DFT results

At the PBE0-D3(BJ)//ωB97X-D3(BJ) level, the gas-phase dissociative electron attachment e⁻ + HfCp2(OH) → HfCp2 + OH⁻ (remark: not checked against measurements; a ground state's spin is unsure) shows a thermochemical threshold energy at 0 K of 3.76 eV.
According to r2SCAN-D4//ωB97X-D3(BJ), the gas-phase ion-pair formation e⁻ + GaMeBr → GaBr⁻ + CH3⁺ + e⁻ (remark: not checked against measurements) has a thermochemical threshold energy at 0 K of 10.61 eV.
At the r2SCAN-D4//ωB97X-D3(BJ) level, the gas-phase ion-pair formation e⁻ + MoMe(CO) → MoMe⁻ + CO⁺ + e⁻ (remark: not checked against measurements) shows a thermochemical threshold energy at 0 K of 14.58 eV.
At the PBE0-D3(BJ)//ωB97X-D3(BJ) level, the gas-phase dissociative electron attachment e⁻ + MePO3H2 → CH3P(O)OH⁻ + OH (parent molecule: methylphosphonic acid) (remark: not checked against measurements) shows a thermochemical threshold energy at 0 K of 3.28 eV.
According to ωB97M-V//ωB97X-D3(BJ), the formation of the GaH(OH)⁺/OH⁻ ion pair in electron collisions with free GaH(OH)2 molecules (remark: not checked against measurements) has a thermochemical threshold energy at 0 K of 9.97 eV.
According to r2SCAN-D4//ωB97X-D3(BJ), dissociative ionization of gas-phase GeBrI3 by electron impact to give GeBrI2⁺ + I + 2e⁻ (remark: not checked against measurements) has a thermochemical threshold energy at 0 K of 10.04 eV.
At the B2GP-PLYP-D3(BJ)//ωB97X-D3(BJ) level, the gas-phase dissociative ionization e⁻ + AlMe(dmae) → AlMe⁺ + dmae + 2 e⁻ (dmae: 2-dimethylaminoethoxo) (remark: not checked against measurements) shows a thermochemical threshold energy at 0 K of 11.87 eV.
At the B2GP-PLYP-D3(BJ)//ωB97X-D3(BJ) level, the OH⁻ + BF(OH) fragmentation channel in DEA to gaseous BF(OH)2 (remark: not checked against measurements) shows a thermochemical threshold energy at 0 K of 4.54 eV.
At the ωB97M-V//ωB97X-D3(BJ) level, the gas-phase dissociative ionization e⁻ + W(vinyl)F5 → WF5 + C2H3⁺ + 2 e⁻ (remark: not checked against measurements; far from the other functionals) shows a thermochemical threshold energy at 0 K of 10.74 eV.
According to B2GP-PLYP-D3(BJ)//ωB97X-D3(BJ), the gas-phase dissociative ionization e⁻ + Sn(GeH3)Cl3 → SnCl3⁺ + GeH3 + 2 e⁻ (remark: not checked against measurements) has a thermochemical threshold energy at 0 K of 11.42 eV.
According to ωB97M-V//ωB97X-D3(BJ), the EI fragmentation SnCl3(OH) + e⁻ → [OH]⁺ + SnCl3 + 2e⁻ (gas phase) (remark: not checked against measurements) has a thermochemical threshold energy at 0 K of 16.57 eV.
At the ωB97M-V//ωB97X-D3(BJ) level, the gas-phase dissociative electron attachment e⁻ + Hf(SiMe3)Cl3 → HfCl3⁻ + SiMe3 (remark: not checked against measurements) shows a thermochemical threshold energy at 0 K of 1.41 eV.
According to CCSD(T)//ωB97X-D3(BJ), the gas-phase dissociative electron attachment e⁻ + C3H8 → iPr + H⁻ (parent molecule: propane) (remark: not checked against measurements) has a thermochemical threshold energy at 0 K of 3.43 eV.
At the PBE0-D3(BJ)//ωB97X-D3(BJ) level, the gas-phase EI fragmentation pathway ZrHF3 + e⁻ → ZrHF2 + F⁺ + 2e⁻ (remark: not checked against measurements) shows a thermochemical threshold energy at 0 K of 24.13 eV.
According to PBE0-D3(BJ)//ωB97X-D3(BJ), the gas-phase ion-pair formation e⁻ + GaCl2(OMe) → GaCl2⁻ + OCH3⁺ (rearranged) + e⁻ (remark: not checked against measurements) has a thermochemical threshold energy at 0 K of 7.80 eV.
According to PBE0-D3(BJ)//ωB97X-D3(BJ), the gas-phase ion-pair formation e⁻ + Sc(NCO)3 → Sc(NCO)2⁺ + NCO⁻ + e⁻ (remark: not checked against measurements) has a thermochemical threshold energy at 0 K of 8.53 eV.
At the PBE0-D3(BJ)//ωB97X-D3(BJ) level, the electron-attachment-induced cleavage of vapor-phase TaF4(NCO) into neutral TaF3(NCO) and the atomic fluorine anion (remark: not checked against measurements) shows a thermochemical threshold energy at 0 K of 2.60 eV.
At the ωB97M-V//ωB97X-D3(BJ) level, the EI fragmentation NiI(NH2) + e⁻ → [NH2]⁺ + NiI + 2e⁻ (gas phase) (remark: not checked against measurements) shows a thermochemical threshold energy at 0 K of 13.90 eV.
According to CCSD(T)//ωB97X-D3(BJ), the gas-phase dissociative electron attachment e⁻ + SiF3(NEtMe) → SiF2(NEtMe) + F⁻ (remark: not checked against measurements) has a thermochemical threshold energy at 0 K of 3.71 eV.
At the PBE0-D3(BJ)//ωB97X-D3(BJ) level, the gas-phase dissociative ionization e⁻ + HfCpH2 → HfCpH + H⁺ + 2 e⁻ (remark: not checked against measurements; a ground state's spin is unsure; a structure keeps a stray imaginary mode) shows a thermochemical threshold energy at 0 K of 16.69 eV.
At the PBE0-D3(BJ)//ωB97X-D3(BJ) level, the gas-phase dissociative ionization e⁻ + NbMe4 → NbMe3⁺ + CH3 + 2 e⁻ (remark: not checked against measurements) shows a thermochemical threshold energy at 0 K of 9.19 eV.
At the ωB97M-V//ωB97X-D3(BJ) level, the formation of the Si⁺/NH⁻ ion pair in electron collisions with free HNSi molecules (parent molecule: iminosilylene) (remark: not checked against measurements) shows a thermochemical threshold energy at 0 K of 14.19 eV.
At the r2SCAN-D4//ωB97X-D3(BJ) level, the OH⁻ + AsH fragmentation channel in DEA to gaseous AsH(OH) (remark: not checked against measurements) shows a thermochemical threshold energy at 0 K of 1.62 eV.
According to PBE0-D3(BJ)//ωB97X-D3(BJ), the gas-phase dissociative electron attachment e⁻ + ZnHEt → ZnH + C2H5⁻ (remark: not checked against measurements) has a thermochemical threshold energy at 0 K of 3.10 eV.
According to ωB97M-V//ωB97X-D3(BJ), the gas-phase dissociative ionization e⁻ + BH3(NMe3) → BH2(NMe3) + H⁺ + 2 e⁻ (remark: not checked against measurements) has a thermochemical threshold energy at 0 K of 17.84 eV.
According to r2SCAN-D4//ωB97X-D3(BJ), the gas-phase dissociative ionization e⁻ + BMeI2 → BI2⁺ + CH3 + 2 e⁻ (remark: not checked against measurements) has a thermochemical threshold energy at 0 K of 10.92 eV.
According to CCSD(T)//ωB97X-D3(BJ), the gas-phase dissociative ionization e⁻ + As(CF3) → As⁺ + CF3 + 2 e⁻ (remark: not checked against measurements; an atom's spin-orbit lowering may be too small) has a thermochemical threshold energy at 0 K of 12.03 eV.
According to r2SCAN-D4//ωB97X-D3(BJ), the gas-phase dissociative ionization e⁻ + Mo(SiH3)F5 → Mo(SiH3)F4 + F⁺ + 2 e⁻ (remark: not checked against measurements) has a thermochemical threshold energy at 0 K of 21.38 eV.
According to PBE0-D3(BJ)//ωB97X-D3(BJ), gas-phase HfF4⁺ production via e⁻ + HfF4(CO) → HfF4⁺ + CO + 2e⁻ (remark: not checked against measurements) has a thermochemical threshold energy at 0 K of 14.17 eV.
At the CCSD(T)//ωB97X-D3(BJ) level, the electron-attachment-induced cleavage of vapor-phase MoCl3(NH2) into neutral MoCl2(NH2) and the atomic chlorine anion (remark: not checked against measurements) shows a thermochemical threshold energy at 0 K of -0.21 eV.
According to B2GP-PLYP-D3(BJ)//ωB97X-D3(BJ), the electron-attachment-induced cleavage of vapor-phase CuHCl into neutral CuH and the atomic chlorine anion (remark: not checked against measurements) has a thermochemical threshold energy at 0 K of -1.62 eV.
At the ωB97M-V//ωB97X-D3(BJ) level, the gas-phase dissociative ionization e⁻ + Hf(OMe)3(SMe) → Hf(OMe)3⁺ + SMe + 2 e⁻ (remark: not checked against measurements) shows a thermochemical threshold energy at 0 K of 9.83 eV.